First-principles data

formula & case & theory & remark & E°_red (vs. SHE) [V] \\
\hline
half-reaction [WO2Cl(OH)(H2O)2](aq) + H⁺(aq) + e⁻ ⇌ [WOCl(OH)2(H2O)2](aq) & - & r2SCAN-D4/SMD//B3LYP-D4 with 12 explicit outer waters & the method's mean absolute error on like measurements is 0.30 V & -0.59 \\
[VCl5(H2O)](aq) + e⁻ ⇌ [VCl5(H2O)]⁻(aq) & - & LC-ωPBE-D3(BJ)/SMD//B3LYP-D4 with no outer waters and a literature proton hydration energy & the same calculation in ωB97M-V/SMD missed its lab check; the method's mean absolute error on like measurements is 0.44 V & 2.89 \\
electrode reaction [Sn(C6H4O2)(OH)3(H2O)]⁻ + 2 H⁺ + 2 e⁻ = [Sn(C6H4O2)(OH)]⁻ + 3 H2O in water & ligand, in any protonation state: catecholate & PBE0-D3(BJ)/SMD//B3LYP-D4 with 12 explicit outer waters & the method's mean absolute error on like measurements is 0.19 V & 0.15 \\
half-reaction [NiCl4(H2O)2]⁻(aq) + e⁻ ⇌ [NiCl4(H2O)2]²⁻(aq) & - & ωB97M-V/C-PCM//B3LYP-D4 with no outer waters and a literature proton hydration energy & the same calculation in ωB97M-V/SMD missed its lab check; a species may have a lower form & 2.24 \\
aqueous half-reaction [VO3F]²⁻ + H2O + H⁺ + e⁻ ⇌ [VOF(OH)3]²⁻ & - & PBE0-D3(BJ)/SMD//B3LYP-D4 with 12 explicit outer waters & the method's mean absolute error on like measurements is 0.19 V & 0.40 \\
electrode reaction [GeCl2(OH)3]⁻ + 2 H⁺ + 2 e⁻ = [GeCl2(OH)]⁻ + 2 H2O in water & - & LC-ωPBE-D3(BJ)/SMD//B3LYP-D4 with no outer waters & the same calculation in ωB97M-V/SMD missed its lab check; the method's mean absolute error on like measurements is 0.44 V & -0.13 \\
aqueous [WO2Cl2(OH)2]²⁻/[WOCl2(OH)3]²⁻ couple with H⁺ uptake & - & PBE0-D3(BJ)/SMD//B3LYP-D4 with 12 explicit outer waters & the method's mean absolute error on like measurements is 0.19 V & -0.48 \\
aqueous half-reaction [Cu(C6H6NO6)(H2O)2]⁻ + e⁻ ⇌ [Cu(C6H6NO6)(H2O)]²⁻ + H2O & ligand, in any protonation state: nitrilotriacetate & ωB97M-V/SMD//B3LYP-D4 with no outer waters and a literature proton hydration energy & this method missed its lab check; the method's mean absolute error on like measurements is 0.49 V & -0.31 \\
aqueous [CuF2(H2O)4]⁺/[CuF2(H2O)4] redox couple & - & ωB97M-V/C-PCM//B3LYP-D4 with no outer waters and a literature proton hydration energy & the same calculation in ωB97M-V/SMD missed its lab check & 3.29 \\